monoclinic W2Mo2S7Te [Pm], iodine on the tellurium site, 1 out of 4 / PET-OMat-S+D3(BJ) (machine-learned potential) / ΔE_sub: 0.36 eV
rhombohedral Nb3PdS6 [R-3], (11-20) facet, 11.6 Å slab / HSE12s / calculated bandgap energy: 0.00 eV
Li2UBr6 [C2/m], (010) surface, 11.7 Å film / PBEsol+U / total magnetic moment per atom: 0.22 μB/atom
orthorhombic Sc4InS2 [Cmcm] / r2SCAN / cell length a: 3.685 angstrom / b-axis length: 12.37 angstrom / unit-cell edge length c: 12.65 angstrom
monoclinic MgCdSSe [Cm], neutral interstitial oxygen atom, 36 atoms per supercell, pure elements as reference / LAK (remark: doubtful: it includes the strain energy of another functional's geometry) / defect formation energy: -0.83 eV
Cs3TeO3F3 [R3], Cl substituting for O, 1 in 9 / SevenNet-l3i5 (machine-learned potential) / ΔE_sub: 0.37 eV
Ba2PdTe [Imma] / PBEsol / atomic volume: 37.7 Å^3/atom
rhombohedral Ni3O8 [R-3], nitrogen on the oxygen site (4-fold site), 1 out of 24 / PBEsol+DMFT (remark: not the ground state) / largest persistent d-electron local moment in the paramagnet: 1.627 μ_B / instantaneous d-shell moment (maximum over sites): 1.770 μ_B
monoclinic Mg3ZnO4 [C2/c], neutral magnesium vacancy (site 1 of 2), supercell of 32 atoms / r2SCAN / total spin magnetic moment of the cell: 1.998 μ_B / largest atomic spin magnetic moment: 0.226 μ_B
tetragonal Cs2TeI4 [I4/mmm], (101) facet, 12.9 Å slab / TASK / E_vac − E_CBM: 2.69 eV
monoclinic La2Ag2Al3 [C2/m], zinc on the aluminum site (5-fold site), 1 out of 12 / HSE06 / ΔE_sub: 0.28 eV
monoclinic SnGe3SeTe3 [Pm], indium on the tin site, 1 out of 4 / rev-vdW-DF2 / ΔE_sub: 0.11 eV
Mg2Al2S2Se3, neutral Al-on-Mg antisite in a sheet, 36-atom cell / r2SCAN / height difference Δz between the highest and lowest atoms: 12.29 angstrom / average nearest-neighbor outward relaxation at the defect site: -0.101 angstrom / largest host-atom relaxation distance: 0.106 angstrom
tetragonal SmBi2O4Cl [P4/mmm], silicon on the bismuth site, 1 out of 8 / PBEsol / N(E) within ~0.4 eV of EF: 0.726 states/eV per atom / near-EF spin polarization: 96.75 % / total spin magnetic moment of the cell: 20.77 μ_B / largest atomic spin magnetic moment: 5.064 μ_B
orthorhombic Si2CN4 [Aea2], manganese on the silicon site, 12.5% Mn doping / PBEsol+U+SOC (remark: doubtful) / calculated max. energy gap near EF: 1.348 eV
orthorhombic W2SiGe3 [Amm2] / PET-OMAD-S (machine-learned potential) / elastic-constant Debye temperature TD: 382.6 K
orthorhombic MgInBr3 [Pnma], (010) facet, 7.8 Å slab / SOGGA / E_vac − E_CBM: 2.97 eV
tetragonal Ti5Au2Al [I4/mmm], (100) facet, 6.0 Å slab / PBEsol / N(E) within ~0.2 eV of EF: 1.362 states/eV per atom
tetragonal Nb5Mn [P4/mmm], neutral niobium vacancy (next to 4 Mn and 10 Nb), Nb-rich case, periodic cell with 24 atoms / PBEsol / defect formation energy: 3.63 eV
orthorhombic Hg2Zn3Se5 [Imm2], (100) facet, 4.1 Å slab / LDA / IP: 5.84 eV
tetragonal TaCu [P4/nmm], (001) facet, 15.1 Å slab / vdW-DF3-opt1 / work function Φ: 5.34 eV
orthorhombic Cd2ZnSSe2 [Cmc21], (110) facet, 18.6 Å slab / HISS (remark: doubtful: it includes the strain energy of another functional's geometry) / surface energy σ: 0.80 J/m²
tetragonal Ag2GaSnSe4 [I-4], manganese on the silver site (site 1 of 2), 1 out of 10 / optB86b-vdW / N(E) within ~0.4 eV of EF: 0.241 states/eV per atom / near-EF spin polarization: 13.75 % / total spin magnetic moment of the cell: 3.056 μ_B / largest atomic spin magnetic moment: 3.918 μ_B
Sc4BBi2 [I4/mmm], Sb substituting for Bi, 1 in 10 / N12 (remark: doubtful: it includes the strain energy of another functional's geometry) / ΔE_sub: -0.45 eV